With PET-OMat-S (machine-learned potential), we obtain for CoCu (Pmmn) (remark: without LO-TO splitting) a top optical phonon of 266 cm⁻¹.
Calculations on the (010) facet of Al5InAs6 (Cm) (18.3 Å film) with HSE yield a theoretical smallest direct gap of 2.174 eV.
With optB88-vdW, we obtain for the (100) surface of ZrTiO4 (Pmn21) (3.9 Å film) an electron affinity of 3.6 eV.
With GGA-PBEsol, we obtain for the Sb_Te defect in NaAlSTe (Pmm2) (1 in 8) (remark: doubtful: the moment doesn't fit the electron count, so bands are partly filled on this k-mesh) a theoretical gap between filled and empty levels of 0.000 eV.
Calculations on RbNaS3 (Cmc2_1) with GGA-PBEsol (remark: doubtful) yield a volume of 27 Å³ per atom.
Calculations on BaSrNiWO6 (F-43m) with GGA-PBEsol yield an energy of formation of -2.4 eV per atom.
With GGA-PBE, we obtain for GaAl4P3As2 (Imm2) a hole mass (harmonic mean over directions) of 0.398 m_e, a shear modulus (Hill average) of 44.56 GPa, a Young's modulus (Hill average) of 111.6 GPa, a Poisson's ratio (Hill average) of 0.252 and a Vickers hardness (empirical estimate) of 6.728 GPa.
With PET-OMat-S (machine-learned potential), we obtain for the Sb_Te defect in CdHgSTe (R3m) (1 in 7) a substitution energy of 1.4 eV.
With GGA-PBE, we obtain for the Sb_Te defect (4-fold site) in B2Te5 (I4/m) (1 in 20) a lattice constant a of 7.974 Å, a lattice constant c of 6.148 Å, a mean distance from the doped site to its 4 nearest neighbours of 3.109 Å and a change in volume per atom of -0.566 %.
Calculations on the (10-10) facet of hexagonal rhenium diboride (10.1 Å film) with r²SCAN yield a work function of 4.7 eV.
With PET-MAD-S 1.6 (machine-learned potential), we obtain for the neutral V_Ba defect (4-fold site) in Ba3Au2 (R-3) (30-atom cell, Ba-rich) a defect formation energy of 1.5 eV.
With GGA-PBEsol, we obtain for Ni2PdAu (Pmm2) a net moment of 0.4 μB per atom.